Task: estimate the r²SCAN+SOC result for AgSn2As3 [Cc] (remark: The undoped crystal's own electrons and holes change the coefficient by 10 μV/K or more up to 10¹⁹ per cm³ at 300 K, up to 10²⁰ at 600 K and up to 10²⁰ at 900 K, and the second set's often at heavier doping and lower temperature too. Those values, of which some even have their sign reversed, hang on the overlap, and on giving electrons and holes the same relaxation time. r2SCAN can close a real gap. HSE06 gives these bands a gap of 0.04 eV).
Answer: S (undoped, 300 K) 15 uV/K, S (undoped, 600 K) -26 uV/K and S (undoped, 900 K) -51 uV/K

Q: What does r²SCAN+SOC give for orthorhombic CaGe3S4 [No. 63] (remark: The undoped crystal's own electrons and holes change the coefficient by 10 μV/K or more up to 10¹⁸ per cm³ at 900 K, and the second set's often at heavier doping and lower temperature too. Those values hang on the gap, and on giving electrons and holes the same relaxation time. r2SCAN usually makes a gap too narrow. HSE06 gives these bands a gap of 1.10 eV)?
A: The intrinsic a-axis thermopower at 600 K is 162 uV/K, the intrinsic a-axis thermopower at 900 K is -30 uV/K, the b-axis Seebeck coefficient αb (undoped, T = 600 K) is 374 uV/K, the b-axis Seebeck coefficient αb (undoped, T = 900 K) is 178 uV/K, the undoped c-axis Seebeck coefficient at 600 K is 25 uV/K and the undoped c-axis Seebeck coefficient at 900 K is 52 uV/K.